formula	space group	case	method	remark	result
Hf0.5Zr0.5O2 (polar orthorhombic, Pca2_1) co-doped with Al on 6.25% and Gd on 6.25% of cation sites, with charge-compensating vacancies on 3.12% of the O sublattice	-	stress-free, one quasi-random Hf14Zr14Al2Gd2O62 cell	LDA	not checked against measurements	direction-averaged optical permittivity 5.16
a-InGaZnO4 model prepared by cooling at 270 K/ps	-	O atom (neighbours Zn at 1.92 Å (which has 4 O), Ga at 1.99 Å (5 O), In at 2.05 Å (4 O), Zn at 2.14 Å (5 O); 1.76 Å from the defect) at an O vacancy (charge +2; the missing O was bonded to 2 In and 2 Zn; nearest metals Zn at 1.6 Å, Zn at 1.9 Å, In at 2.5 Å, In at 2.6 Å and Ga at 3.0 Å)	r2SCAN ΔSCF	not checked against measurements; a learned potential made the glass; includes a lasting rearrangement of the glass; without the cell's charged background, about 0.2 eV higher per unit of positive charge	XPS chemical shift ΔEb of the O 1s level relative to its mean in the defect-free film 0.32 eV
substrate-free HfO2 film with a thickness of 10 cation layers, cut parallel to the (101) plane of the polar Pca21 crystal	-	polar axis c, bare	r2SCAN+rVV10	not checked against measurements; it may have no barrier to the lower form; only metastable	ΔE_vac (P+ surface minus P− surface) -3.56 eV
the reaction cyclo[CCH2CH2CHCHCHCH2CH]* → cyclo[CCH2CHCHCHCHCH2CH]* + H* on Al-terminated θ-CuAl2(001)	-	-	harmonic transition-state theory on optB88-vdW//rev-vdW-DF2	the same calculation in rev-vdW-DF2 missed its lab check on barriers	log10 k_fwd (s⁻¹) at 200 °C 1.6; log10 k_fwd (s⁻¹) at 300 °C 3.7; log10 k_fwd (s⁻¹) at 400 °C 5.1; log10 of the reverse rate constant in s⁻¹ at 300 °C, per site at unit coverages 6.6
the gas-phase dissociative electron attachment e⁻ + SiH2(SMe2) → SiH(SMe2)⁻ + H	-	-	B2GP-PLYP-D3(BJ)//ωB97X-D3(BJ)	not checked against measurements	0 K thermochemical limit for the reaction 2.71 eV
vacant O site near the boundary between Al2O3 and GaN(0001)	-	4.8 Å into the amorphous Al2O3 from interface 1, the Ga face, (0001), of GaN against Al2O3, at a site bonded to 3 Al	HSE06	one site in one model; not converged with the cell's size; a lower structure may be missing; this method missed its lab check	effective correlation energy U (negative for negative-U behavior), charge state +1 -0.95 eV
nitrogen substituting for oxygen in amorphous indium gallium oxide with In:Ga = 1:1	-	at an O site originally bonded to Ga at 1.90 Å, Ga at 1.92 Å, In at 2.24 Å	HSE06	a learned potential made the glass; not checked against measurements, and a related check on crystals missed; the RPA puts such levels lower in energy; one site in one model; may include the glass's own relaxation; includes a lasting rearrangement of the glass	(-/+) transition level below the conduction band 0.72 eV
gaseous Zr(OMe)3	-	name: trimethoxozirconium	binary-encounter-Bethe (BEB) theory on Hartree-Fock orbitals with an ωB97M-V threshold	not checked against measurements; Hartree-Fock's electronic state may differ from DFT's	total electron ionization cross section at 50 eV 16.0 Å²; total electron ionization cross section at 70 eV 17.4 Å²; total electron ionization cross section at 100 eV 17.3 Å²; total electron ionization cross section at 200 eV 14.2 Å²; total electron ionization cross section at 500 eV 8.57 Å²; total electron ionization cross section at 1000 eV 5.25 Å²
aqueous-phase ligand substitution [Co(H2O)6]²⁺ + C4H4O5²⁻ → [Co(C4H4O5)(H2O)3] + 3 H2O	-	ligand, in any protonation state: L-malate	r2SCAN-D4/SMD//B3LYP-D4 with 12 explicit outer waters	the same calculation in ωB97M-V/SMD missed its lab check; the method's mean absolute error on like measurements is 1.9 log units	log10 of the complex formation constant at 25 °C 8.6
gas-phase reaction Si(NHtBu)(OMe)3 → Si(NH2)(OMe)3 + Me2C=CH2	-	-	transition-state theory on r2SCAN-D4//PBE0-D3(BJ)	not checked against measurements	log10[k∞(200 °C)/s⁻¹] -15.9; log10[k∞(300 °C)/s⁻¹] -10.7; log10[k∞(400 °C)/s⁻¹] -7.0
dissociative ionization of gaseous SiCl2I2 into SiClI2 + Cl⁺ + 2 e⁻ by electron impact	-	-	B2GP-PLYP-D3(BJ)//ωB97X-D3(BJ)	not checked against measurements	0 K thermochemical limit for the reaction 17.22 eV
CH3NCH2(ads) → CH3NCH(ads) + H(ads) on IrAl(110) with mixed Al/Ir termination	-	-	r2SCAN+rVV10//rev-vdW-DF2	not checked against measurements	ΔEr (each adsorbed species calculated separately) -0.41 eV
a-InGaZnO (In:Ga:Zn = 1:4:1)	-	In atom (with a share of the trapped electrons; neighbours O at 2.09, 2.25, 2.34 and 2.45 Å; nearest metal Ga at 2.61 Å; 1.09 Å from the defect) at an O vacancy (charge 0; the missing O was bonded to 1 In and 2 Ga; nearest metals In at 1.1 Å, Ga at 1.5 Å, Ga at 3.2 Å, Ga at 3.3 Å and Ga at 3.4 Å)	r²SCAN	not checked against measurements; a learned potential made the glass; includes a lasting rearrangement of the glass; with the core hole its sign may differ	initial-state In 1s binding energy relative to the average for indium in the defect-free film 0.50 eV; initial-state ΔBE(In 1s) vs. the same atom without the defect 0.30 eV
polar Pca2₁ phase of Hf0.5Zr0.5O2 with 6.25 cat.% La and F on 3.12% of anion sites	-	stress-free, one quasi-random Hf15Zr15La2O62F2 cell, uniform polarization reversal with the polar and spacer layers swapping roles	PBEsol	not checked against measurements	end-point energy difference of the switching path (final minus initial) at fixed dopant arrangement 31.3 meV per formula unit; Psp (half the switching charge along c) 49.2 μC/cm²
α-aluminum oxide	-	Zr_Al center, charge -1, spin 1, about C3 symmetry, nucleus: O with 4 Al at 1.86 to 2.00 Å, 3.27 Å from the atom with the most spin, mean of 3 alike	PBEsol on HSE06 geometries	-	isotropic hyperfine interaction with the oxygen-17 nucleus -3.77 MHz; axial component of the ¹⁷O hyperfine tensor, (A∥ − A_iso)/2 -0.39 MHz; CQ(¹⁷O) 1.95 MHz; net spin within the atom's Voronoi cell 0.011 electrons
β-Si3N4(0001) with 6.0 NH2 and 6.0 NH per nm²	-	reaction N-SiH(NMe2)2* + H → N-SiH(NMe2)* + HNMe2 (ligand's removal by a hydrogen atom; following N-H* + SiH(NMe2)3 → N-SiH(NMe2)2* + HNMe2; the grafted Si is bonded to one NH of the surface), 1.50 nm² cell	HSE06-D3(BJ)//r2SCAN+rVV10	not checked against measurements	E_ads before reaction (negative = bound) -0.07 eV; reaction energy ΔE, separated reactants → separated products 0.07 eV
ZnO (zinc oxide)	#186	vacancy on the O sublattice at the (10-10) inversion domain wall (IDB* model), charge 0	r²SCAN	not checked against measurements	E_seg at the site nearest the fault plane, negative for binding -0.061 eV; ΔE_seg (most favorable site near the fault, negative = segregation favored) -0.091 eV
the reaction SiHOC(CH3)(CHC(CH3)(O))* → acac* + SiH* on Ru/Si-terminated CsCl-type RuSi(110)	-	acac: acetylacetonate	harmonic transition-state theory on rev-vdW-DF2	this method missed its lab check on barriers; close to its periodic image, so may depend on the cell's size	log10 k_fwd (s⁻¹) at 200 °C 3.7; log10 k_fwd (s⁻¹) at 300 °C 5.3; log10 k_fwd (s⁻¹) at 400 °C 6.4; log10 of the reverse rate constant in s⁻¹ at 300 °C, per site at unit coverages 9.5
gas-phase dissociative ionization e⁻ + GeMe(SiH3) → GeMe + SiH3⁺ + 2 e⁻	-	-	ωB97M-V//ωB97X-D3(BJ)	not checked against measurements	0 K thermochemical limit for the reaction 10.37 eV
a-InGaZnO (In:Ga:Zn = 1:1:4)	-	O atom (neighbours Zn at 1.87 Å (which has 3 O), Zn at 2.02 Å (5 O), Zn at 2.06 Å (4 O), Zn at 2.14 Å (5 O)), defect-free, quenched sample 1, 1 eV broadening, energy scale calibrated to ZnO's measured peak	r2SCAN with a full core hole	such values missed their lab check; a learned potential made the glass	onset energy of the oxygen K-edge NEXAFS spectrum at the 0.25 Mb level 531.63 eV; O K-edge XAS intensity-weighted average energy (IWAE, 528–548 eV) 538.54 eV; O K-edge XANES peak energy (peak 1 of 4) 533.7 eV; absorption peak position E_peak at the O K edge (peak 2 of 4) 536.2 eV; E_peak (O K-edge absorption, peak 3 of 4) 538.8 eV; O K-edge XAS peak position (4th of 4 peaks) 544.7 eV
porous low-k organosilicate glass (SiCOH) with two methyl groups per three Si atoms (simulated as Si27C18O45H54)	-	one H2 molecule	PBE0-D3(BJ) on r2SCAN+rVV10 geometries	not checked against measurements; the glass is a bond-switching model; in some cells a lower path may be missing, or the gas only turns or shifts at the saddle, or the top is approximate, as no saddle converged, or one of the path's saddles is unconfirmed, so the barrier may be too low	permeation energy barrier ΔE_perm (top of the easiest pathway through the glass, with the free gas as zero), median value for 5 cells -0.07 eV; median migration energy Em of 5 model cells (deepest site to the peak of the lowest-barrier path across the glass) 0.05 eV
interstitial F at the (131) twin boundary in C54 TiSi2	-	1.37 solute atoms per nm², with a the shortest axis and c the longest	r²SCAN	-	minimum F-Si internuclear distance 1.83 Å; minimum F-Ti internuclear distance 2.09 Å; Bader-analysis charge state of the fluorine solute (negative = electrons gained) -0.94 e; Δδn (normal expansion, relative to clean GB) 0.14 Å
Ge (germanium)	-	Co_Ge center, in its lowest form at each charge	DD-r2SCAN	-	defect relaxation volume for q = 0 -5.6 Å3; minimum dE_f/dε over defect orientations for biaxial tensile strain in the (001) plane, charge state 0 -2 meV/%; maximum dE_f/dε over defect orientations for biaxial tensile strain in the (001) plane, charge state 0 106 meV/%; strain derivative of the defect formation energy for uniaxial stress along [110] (tensile strain positive), charge state 0, minimum over defect orientations -1 meV/%; dE_f/dε for uniaxial stress ∥ [110] (ε > 0 in tension, q = 0, max. over orientations) 52 meV/%
a-InGaZnO (In:Ga:Zn = 3:2:1)	-	In atom (neighbours O at 2.06, 2.09, 2.15, 2.18 and 2.34 Å; nearest metal Zn at 3.01 Å), defect-free, quenched sample 2	LAK ΔSCF on r2SCAN geometries	not checked against measurements; a learned potential made the glass	XPS chemical shift ΔEb of the In 3d level relative to its mean in the defect-free film 0.27 eV
InP (indium phosphide)	-	B_P center, charge -2, no free-carrier scattering, 1e20 defects/cm³, 300 K, relaxation-time approximation	PBEsol (partly with r2SCAN force constants) + T-matrix and Boltzmann transport	the same calculation in r2SCAN missed its lab check on dopants that give free carriers; the defect's scattering is probably a little low	frequency up to which the spectral thermal conductivity integrates to 50% of κ_lat 1.2 THz; MFP at the 50% point of the phonon thermal conductivity accumulation function 590 nm
SiOCH model surface of methylated a-SiO2 (2.8 Si-CH3/nm², 1.4 OH/nm²)	-	reaction O-H* + RuCpEt(CO)2 → O-RuEt(CO)2* + CpH (RuCpEt(CO)2 = dicarbonyl(cyclopentadienyl)(ethyl)ruthenium), 1.45 nm² cell, gas at 10 Pa	transition-state theory on r2SCAN+rVV10	not checked against measurements; one patch of a glass that a learned potential made; the slab may have a lower form	−kB d ln k_des/d(1/T) of the gaseous product at 250 °C 0.92 eV; log10(ν_des / s⁻¹) of the gaseous product at 250 °C 17.5; log10[k_des(product) (s⁻¹)] at 250 °C 8.6
gas-phase dissociative electron attachment e⁻ + GaMe(NH2)2 → Ga(NH2)2 + CH3⁻	-	-	B2GP-PLYP-D3(BJ)//ωB97X-D3(BJ)	not checked against measurements	0 K thermochemical limit for the reaction 3.37 eV
amorphous Ga2O3	-	O atom (bonded to 3 Ga; 2.48 Å from the defect) at interstitial H (charge -1; as H on metal; nearest metals Ga at 1.6 Å, Ga at 1.7 Å, Ga at 2.5 Å, Ga at 2.6 Å and Ga at 3.2 Å)	r²SCAN	such values missed their lab check; a learned potential made the glass; usually not the lowest form at this charge	¹⁷O C_Q 5.09 MHz; η (EFG) 0.22
Si36F8O68 model of FSG (SiOF) containing 7 atom % F	-	reaction Si-F + H2 → Si-H + HF of one molecule with one Si-F bond, lowest found in a search over such bonds	rev-vdW-DF2 on r2SCAN+rVV10 geometries	the same calculation in r2SCAN+rVV10 missed its lab check on reaction energies; the glass is a bond-switching model	final-state energy relative to the free reactant molecule and pristine glass (by-product in the gas phase, negative if exoergic) 1.25 eV
pristine TiN(100)	-	reaction Ru(EtCp)(dmpd) → Ru(dmpd)* + EtCp* (Ru(EtCp)(dmpd) = (2,4-dimethylpentadienyl)(ethylcyclopentadienyl)ruthenium) at a full inhibitor layer of butanal (bound by butanal → C4H7O* + ½ H2; 5.6 per nm²), 1.78 nm² cell	rev-vdW-DF2//r2SCAN+rVV10	not checked against measurements; a surface atom is drawn up, over an unknown barrier; from a constrained structure, not a true saddle	ETS − E(separated reactants) 6.62 eV; activation energy from the adsorbed state 7.14 eV; ETS(inhibited) − ETS(uninhibited), each at its best site 6.00 eV
aqueous cleavage of the Ge-O bond of GeF3-OSiH3 (a cluster model of SiGe's oxide) by H2O2 (keeping its O-O bond)	-	3 further explicit waters, etchant at 1 mol/L, associative path	r2SCAN-D4/SMD//B3LYP-D4	this method missed its lab check	G_rel of the reactant complex (RC) at 25 °C, with the infinitely separated reactants set to zero 30.6 kJ mol⁻¹; free energy of intermediate 1 (adduct) at 25 °C with respect to the separated reactants -26.3 kJ mol⁻¹; Gibbs free energy change ΔG on going from the separated reactants to the second TS (Ge–O bond formation) at 25 °C -14.6 kJ mol⁻¹; Gibbs free energy of the second intermediate (adduct) relative to the separated reactants at 25 °C -37.5 kJ mol⁻¹; Gibbs energy ΔG at 25 °C of the third intermediate (an adduct) referenced to infinitely separated reactants -35.7 kJ mol⁻¹; ΔG(TS4) vs. separated reactants (Ge–O cleavage, 25 °C) -3.9 kJ mol⁻¹
bare TiSi2(001) (C54 phase) vs OH-terminated amorphous SiO2 (4.1 groups/nm²)	-	initial uptake of tricarbonyl(trimethylenemethane)ruthenium after the inhibitor pyridine (100 Pa; a layer with a one-molecule gap in each cell wherever it stays), precursor at 10 Pa	transition-state theory on r2SCAN+rVV10 (no better than guessing on published processes)	this method missed its lab check on sticking probabilities; first steps on ideal surfaces, not a film's selectivity; one patch of a glass that a learned potential made; the reference surface relaxed to a lower form; the slab has a lower form; this approach missed its lab check on selectivity; uptake on TiSi2(001) is rough	log10 of the uptake rate ratio, TiSi2(001) versus SiO2, 150 °C -15.2